Simulation summary

Task: estimate the r2SCAN result for AgAu2Bi in P4/mmm.
Answer: electric field gradient Vzz at Au -10.3 ×10²¹ V/m², EFG asymmetry parameter η at the Au site 0.00, unsigned quadrupole coupling constant (QCC) of Au 136 MHz and highest Au NQR frequency 68.0 MHz

Q: What does r2SCAN give for Sc2NiIr in P4/mmm?
A: The electric field gradient Vzz at Ir is 6.92 ×10²¹ V/m².

Q: What does r2SCAN give for Zr3Rh2IrGa3 in P-62m?
A: The electric field gradient Vzz at Ir is 29.0 ×10²¹ V/m², the EFG asymmetry parameter η at the Ir site is 0.00, the unsigned quadrupole coupling constant (QCC) of Ir is 572 MHz and the highest Ir NQR frequency is 286 MHz.

Q: What does r2SCAN give for RbOsIrP2 in I-4m2?
A: The electric field gradient Vzz at Os is 18.3 ×10²¹ V/m² and the EFG asymmetry parameter η at the Os site is 0.00.